DFT results

crystal, case, theory, remark, result
Ga-doped wurtzite Zn₀.₆₇Mg₀.₃₃O with Ga on 4.17% of cation sites and charge-compensating vacancies on 2.08% of cation sites, "zero stress, one Zn₂₉Mg₁₆Ga₂O₄₈ special quasirandom structure (SQS)", PBEsol, not checked against measurements, static permittivity perpendicular to c (at fixed strain) 8.04; static permittivity along c (at fixed strain) 9.37
wurtzite-structure ZnS with 4.17% of its cation sites occupied by Cd, "zero stress, one Zn₄₆Cd₂S₄₈ special quasirandom structure (SQS)", r2SCAN+rVV10, not checked against measurements, static permittivity perpendicular to c (at fixed strain) 8.20; static permittivity along c (at fixed strain) 8.68; optical permittivity perpendicular to c 5.40; optical permittivity along c 5.51
wurtzite-structure GaN with 4.17% of its cation sites occupied by Fe, "zero stress, one Ga₄₆Fe₂N₄₈ special quasirandom structure (SQS)", r2SCAN, not checked against measurements, static permittivity perpendicular to c (at fixed strain) 9.85; static permittivity along c (at fixed strain) 10.91
"wurtzite AlN with Mg and Zr substituting for 25% and 25% of all cations, respectively, and confined to every second (0001) plane", Al₂₄Mg₁₂Zr₁₂N₄₈ cell at its equilibrium lattice parameters, r2SCAN+rVV10, -, static permittivity perpendicular to c (at fixed strain) 10.50; static permittivity along c (at fixed strain) 12.59